First-principles data

PET-MAD-S 1.6+D3(BJ) (machine-learned potential) gives a 2D sheet of copper aluminum ditelluride (CuAlTe2) in Pm, #6 (number of layers: 3) a cleavage energy of 0.30 J/m2. r2SCAN predicts that the (001) facet of ordered PbS0.25Se0.5Te0.25 in C2/m, #12 (14.2 Å thick film) has a mean distance to the nearest neighbour of 2.849 Å, a distance between the film's outermost nuclei of 14.30 Å and a shortest distance between two atoms of 2.734 Å. HSE06 predicts that a (100)-oriented slab of ordered Hg0.5Zn0.5Se (~11 Å thick ({10-10} of the parent hexagonal lattice), outermost Se replaced by Te) has an electron affinity of 4.05 eV. r2SCAN predicts that niobium-site tin (SnNb) in niobium oxide arsenate (NbAsO5) in P4/n, #85 (substituted fraction x = 1/4) has a lattice constant a of 6.564 Å, a lattice constant c of 4.074 Å, a mean distance from the doped site to its 5 nearest neighbours of 2.041 Å and a change in volume per atom of -0.350 %.